SiClI* → SiCl* + I* on the Si-terminated TaSi2(10-12) surface; harmonic transition-state theory on r²SCAN+rVV10//rev-vdW-DF2 (remark: the same calculation in rev-vdW-DF2 missed its lab check on barriers; the surface itself rearranges); log₁₀(k_−1/s⁻¹), reverse step, per site with θ = 1 for each reacting adsorbate, T = 300 °C 3.9
dissociation of SiI3OC(CH3)(CHC(CH3)(O))* into acac* and SiI3* on Si-terminated NiSi2(111), acac: acetylacetonate; harmonic transition-state theory on RPBE//rev-vdW-DF2 (remark: only an estimate, as no saddle converged); log₁₀(k_−1/s⁻¹), reverse step, per site with θ = 1 for each reacting adsorbate, T = 300 °C -0.5; reactive sticking coefficient at 300 °C (log10) -13.0
the reaction HI* → H* + I* on Mo(110) precovered with 10.7 O per nm², 1.12 nm² cell; harmonic transition-state theory on RPBE//rev-vdW-DF2 (remark: the layer rearranges into a lower form than its reference; the layer has a lower arrangement that the search missed; the saddle is mainly another motion than the bond's breaking); log₁₀(k_−1/s⁻¹), reverse step, per site with θ = 1 for each reacting adsorbate, T = 300 °C -3.0
reaction between adsorbed Al(CH3CH(CH2)CH3)3Cl and adsorbed RuCl3 that yields adsorbed Al(CH3CH(CH2)CH3)2Cl and adsorbed Ru(CH3CH(CH2)CH3)Cl3 on the Al-terminated (100) surface of RuAl; harmonic transition-state theory on RPBE//rev-vdW-DF2 (remark: the barrier may be far too high, as the path may not begin at the reactant's lowest pose; only an estimate, as no saddle converged); log₁₀(k_−1/s⁻¹), reverse step, per site with θ = 1 for each reacting adsorbate, T = 300 °C -1.9
bond scission HCOOH(a) → CHOH(a) + O(a) on Ru(0001) with an ethylbenzene adlayer of 1.3 molecules/nm², 1.59 nm² cell, PhEt: ethylbenzene; harmonic transition-state theory on RPBE//rev-vdW-DF2 (remark: an adsorbed state may be short-lived); log₁₀(k_−1/s⁻¹), reverse step, per site with θ = 1 for each reacting adsorbate, T = 300 °C 4.7
splitting of adsorbed CH3NH2 into adsorbed CH2NH2 and one hydrogen adatom on the silicon-terminated (10-11) plane of hexagonal MoSi2; harmonic transition-state theory on rev-vdW-DF2 (remark: this method missed its lab check on barriers; the surface itself rearranges); log₁₀(k_−1/s⁻¹), reverse step, per site with θ = 1 for each reacting adsorbate, T = 300 °C 0.9
bond scission in Mo(NH2)I3* to give MoI3* and NH2* on a β-Mo2N(001) slab terminated by Mo and N atoms; harmonic transition-state theory on optB88-vdW//rev-vdW-DF2 (remark: the same calculation in rev-vdW-DF2 missed its lab check on barriers; the program warned about an electronic state; further bonds break past the saddle); log₁₀(k_−1/s⁻¹), reverse step, per site with θ = 1 for each reacting adsorbate, T = 300 °C 9.9
HCl* + O* → OH* + Cl* step on the Al/Ni-terminated (110) facet of NiAl; harmonic transition-state theory on RPBE//rev-vdW-DF2; log₁₀(k_−1/s⁻¹), reverse step, per site with θ = 1 for each reacting adsorbate, T = 300 °C 7.8
elementary step Al(CH3)2Cl* + CoCl2* → Al(CH3)2Cl2* + CoCl* on Al/Co-terminated CoAl(110); harmonic transition-state theory on RPBE//rev-vdW-DF2 (remark: a bond is so stretched that an adsorbate may be little more than its pieces; a pose with a barely broken bond is lower; the program warned about an electronic state; close to its periodic image, so may depend on the cell's size; only an estimate, as no saddle converged); log₁₀(k_−1/s⁻¹), reverse step, per site with θ = 1 for each reacting adsorbate, T = 300 °C 3.5
the reaction Al(CH3CH(CH2)CH3)2* + TiF4* → Al(CH3CH(CH2)CH3)2F* + TiF3* on Al-terminated γ-TiAl(110); harmonic transition-state theory on r²SCAN+rVV10//rev-vdW-DF2 (remark: the same calculation in rev-vdW-DF2 missed its lab check on barriers; the energy of spin polarization is rev-vdW-DF2's; no saddle was found on the path; the slab's lower magnetic state isn't used); log₁₀(k_−1/s⁻¹), reverse step, per site with θ = 1 for each reacting adsorbate, T = 300 °C 13.0
TiF_ads + H_ads -> Ti_ads + HF_ads on Al3Ti(110) (Al-terminated); harmonic transition-state theory on optB88-vdW//rev-vdW-DF2 (remark: the same calculation in rev-vdW-DF2 missed its lab check on barriers); log₁₀(k_−1/s⁻¹), reverse step, per site with θ = 1 for each reacting adsorbate, T = 300 °C 10.1
the reaction SiH3* → SiH2* + H* on Rh(111); harmonic transition-state theory on rev-vdW-DF2 (remark: this method missed its lab check on barriers; a bond is so stretched that an adsorbate may be little more than its pieces; no saddle, as the path falls straight to the products; a reactant or product has no intact minimum; further bonds break past the saddle); log₁₀(k_−1/s⁻¹), reverse step, per site with θ = 1 for each reacting adsorbate, T = 300 °C 6.3
SiBr3CH3* → SiBr2CH3* + Br* on the Si-terminated NbSi2(10-12) surface; harmonic transition-state theory on RPBE//rev-vdW-DF2 (remark: the surface itself rearranges); log₁₀(k_−1/s⁻¹), reverse step, per site with θ = 1 for each reacting adsorbate, T = 300 °C 0.7; reactive sticking coefficient at 300 °C (log10) -12.8
reaction Ir(acac)(CO)2* → Ir(CH3C(O)CHC(CH2)O)(CO)2* + H* on Si-terminated IrSi(011) (axes b < a < c), acac: acetylacetonate; harmonic transition-state theory on RPBE//rev-vdW-DF2 (remark: a bond is so stretched that an adsorbate may be little more than its pieces); log₁₀(k_−1/s⁻¹), reverse step, per site with θ = 1 for each reacting adsorbate, T = 300 °C 3.0
SiI2N(C(CH3)(NCH(CH3)2))(CH(CH3)2)* → SiIN(C(CH3)(NCH(CH3)2))(CH(CH3)2)* + I* on the Ni/Si-terminated NiSi(111) surface; harmonic transition-state theory on RPBE//rev-vdW-DF2 (remark: the surface itself rearranges; the saddle has no imaginary mode on a rigid slab; close to its periodic image, so may depend on the cell's size); log₁₀(k_−1/s⁻¹), reverse step, per site with θ = 1 for each reacting adsorbate, T = 300 °C 8.7
reaction SiIN(CH3)2* → N(CH3)2* + SiI* on Si/Ti-terminated C54-TiSi2(131) (axes a < b < c); harmonic transition-state theory on optB88-vdW//rev-vdW-DF2 (remark: the same calculation in rev-vdW-DF2 missed its lab check on barriers; the surface itself rearranges; the barrier may be far too high, as the path may not begin at the reactant's lowest pose); log₁₀(k_−1/s⁻¹), reverse step, per site with θ = 1 for each reacting adsorbate, T = 300 °C 4.3
elementary step Zn(C2H5)(acac)* → Zn(C2H5)* + acac* over the Ni(111) slab, acac: acetylacetonate; harmonic transition-state theory on RPBE//rev-vdW-DF2 (remark: no saddle was found on the path); log₁₀(k_−1/s⁻¹), reverse step, per site with θ = 1 for each reacting adsorbate, T = 300 °C 9.9; reactive sticking coefficient at 300 °C (log10) -10.9
CHC(CH)N* dissociation to CHCCH* + N* over Si-precovered, Si-terminated CoSi2(111) (16.1 adatoms/nm²), cell cross-section 1.12 nm^2; harmonic transition-state theory on r²SCAN+rVV10//rev-vdW-DF2 (remark: the same calculation in rev-vdW-DF2 missed its lab check on clean surfaces' barriers; the surface itself rearranges; the products may have a lower form, or attract); log₁₀(k_−1/s⁻¹), reverse step, per site with θ = 1 for each reacting adsorbate, T = 300 °C 1.6
AlH(CH3)2* dissociation to AlH(CH3)* and CH3* on Al–Sc-terminated Al3Sc(111) with an adlayer of 16.4 Al atoms nm⁻², cell cross-section 1.16 nm^2; harmonic transition-state theory on optB88-vdW//rev-vdW-DF2 (remark: the same calculation in rev-vdW-DF2 missed its lab check on clean surfaces' barriers; the surface itself rearranges; an adsorbed state may be short-lived; counts from the reactant's rearranged layer); log₁₀(k_−1/s⁻¹), reverse step, per site with θ = 1 for each reacting adsorbate, T = 300 °C 3.9